Calculated properties

## LaPdSb2 (P4/nmm), (100) face, 4.5 Å thick layer
r²SCAN results
remark: doubtful: it includes the strain energy of another functional's geometry
surface energy γ: 0.75 J/m2

## Cu4Ge2S2TeSe3 (P1)
PET-OMat-S (machine-learned potential) results
vt (polycrystal): 2.131 km s⁻¹
θD^el: 254.0 K

## MnFe2Ni (R-3m), (11-20) face, 4.9 Å thick layer
GGA-PBEsol results
remark: doubtful
net magnetic moment μ: 1.42 μB/atom

## ZrCr6Ge6 (P6/mmm)
r²SCAN results
D(E) averaged from about 0.4 eV below to about 0.4 eV above EF: 0.726 states/eV per atom

## alpha-nickel sulphide (P6_3/mmc), (10-10) face, 8.8 Å thick layer
PET-MAD-S 1.6 (machine-learned potential) results
surface energy γ: 0.44 J/m2

## InGaSTe (P-6m2), neutral Te-on-S antisite, 32-atom cell, from the pure elements
r²SCAN+rVV10 results
E_f: 0.39 eV

## AuCuSn2 (R-3), (11-20) face, 7.3 Å thick layer
r²SCAN results
calculated VBM–CBM gap: 0.00 eV

## MgMoF6 (C2/m)
HSE06+D3 results
calculated VBM–CBM gap: 2.25 eV